DFT results

low-density a-InGaZnO4 model with ρ = 4.75 g·cm⁻³, Zn atom (bonded to 4 O; 3.87 Å from the defect) at an O vacancy holding one H (charge -1; as H on metal; the missing O was bonded to 2 In and 1 Ga; nearest metals Ga at 1.8 Å, In at 2.2 Å, Zn at 2.7 Å, Ga at 3.0 Å and In at 3.2 Å) | r2SCAN (remark: such values missed their lab check; a learned potential made the glass; it may ionize in a larger cell; metals trap two of the electrons, and in HSE06 such forms are almost never as stable as charge +1) | quadrupole coupling C_Q of ⁶⁷Zn: 16.4 MHz | field-gradient asymmetry η: 0.57